DFT results

With DD-PBE0 on HSE06 geometries, we obtain for a pair made of manganese on the gallium site and lithium at an interstitial site (Mn_{Ga}–Li_{i}) in gallium nitride (charge 0, spin 5/2, about Cs symmetry, nucleus: Ga with 4 N at 1.92 to 1.96 Å, 3.18 Å from the atom with the most spin, mean of 2 alike) (remark: the isotropic part lacks core polarization) a gallium-69 contact hyperfine constant of 7.66 MHz and a dipolar hyperfine coupling T(⁶⁹Ga) (A∥ = A_iso + 2T) of 0.54 MHz.